Computed values

K4HF3 (Pm-3m) | r²SCAN shifted to the HSE06 gap | direct optical absorption onset E_onset at 10 μm⁻¹: 6.31 eV | absorption coefficient at 589 nm from direct transitions: 0.00 per μm | limiting efficiency of a 0.5-micrometre-thick solar cell based on the direct absorption spectrum: 0.0 %
AcCs₄O₄ (C2/m, No. 12) | r²SCAN+rVV10 shifted to the HSE06 gap | direct optical absorption onset E_onset at 10 μm⁻¹: 1.25 eV | limiting efficiency of a 0.5-micrometre-thick solar cell based on the direct absorption spectrum: 27.2 %
Cu₃P₄O₁₄ (P-1, No. 2) | r²SCAN shifted to the HSE06 gap | direct optical absorption onset E_onset at 10 μm⁻¹: 1.87 eV | limiting efficiency of a 0.5-micrometre-thick solar cell based on the direct absorption spectrum: 24.6 %
Ca3PBr3 (I4132) | r²SCAN+rVV10 shifted to the HSE06 gap | direct optical absorption onset E_onset at 10 μm⁻¹: 3.47 eV | absorption coefficient at 589 nm from direct transitions: 0.00 per μm | limiting efficiency of a 0.5-micrometre-thick solar cell based on the direct absorption spectrum: 4.4 %